compound, case, theory, remark, mean initial-state O 1s binding-energy shift (relative to the same atoms without the defect) [eV]
non-crystalline In–Ga–Zn oxide with [In]:[Ga]:[Zn] = 4:1:1, "13 non-hydroxyl O atoms (those within 4 Å of the defect) at interstitial H (charge +1; as a hydroxyl; nearest metals Ga at 2.6 Å, In at 2.6 Å, In at 2.8 Å, In at 3.0 Å and In at 3.3 Å)", r²SCAN, "not checked against measurements; a learned potential made the glass; the structure isn't a minimum in HSE06; includes a lasting rearrangement of the glass; without the cell's charged background, about 0.2 eV higher per unit of positive charge", 0.21
non-crystalline In–Ga–Zn oxide with [In]:[Ga]:[Zn] = 2:3:1, "11 O atoms (those within 4 Å of the defect) at interstitial H (charge -1; as H on metal; nearest metals Ga at 1.6 Å, In at 2.0 Å, Zn at 3.0 Å, Ga at 3.1 Å and In at 3.5 Å)", r²SCAN, "not checked against measurements; a learned potential made the glass; usually not the lowest form at this charge; includes a lasting rearrangement of the glass; without the cell's charged background, about 0.2 eV higher per unit of positive charge", -0.02
non-crystalline In–Ga–Zn oxide with [In]:[Ga]:[Zn] = 10:1:1, "13 non-hydroxyl O atoms (those within 4 Å of the defect) at interstitial H (charge -1; as a hydroxyl; nearest metals In at 2.5 Å, In at 2.7 Å, In at 2.8 Å, Ga at 2.8 Å and Ga at 2.9 Å)", r²SCAN, "not checked against measurements; a learned potential made the glass; it may ionize in a larger cell; metals trap two of the electrons, and in HSE06 such forms are almost never as stable as charge +1; without the cell's charged background, about 0.2 eV higher per unit of positive charge", -0.10
amorphous InGaZnO4 (cooled at 3 K/ps), "17 non-hydroxyl O atoms (those within 4 Å of the defect) at an O vacancy holding two H (charge +2; as one H on metal and a hydroxyl; the missing O was bonded to 2 In and 2 Zn; nearest metals In at 2.1 Å, In at 2.1 Å, Zn at 2.2 Å, Zn at 2.5 Å and Ga at 3.4 Å)", r²SCAN, "not checked against measurements; a learned potential made the glass; without the cell's charged background, about 0.2 eV higher per unit of positive charge", 0.23